Computed values

[GGA-PBEsol] ordered Ga0.875Al0.125Sb (R3m): lowest optical phonon frequency at Γ (imaginary shown as negative) = 23.09 cm-1, mean κ_lat (T = 300 K) = 24.49 W/m·K, κph(300 K) perpendicular to the c axis = 25.72 W/m·K, lattice thermal conductivity κL along c at 300 K = 22.02 W/m·K, isotropic average of the lattice thermal conductivity tensor at 300 K in the absence of isotopic disorder = 25.02 W/m·K
[DD-r2SCANH] CaMnCl6 (C2): theoretical bandgap energy = 2.76 eV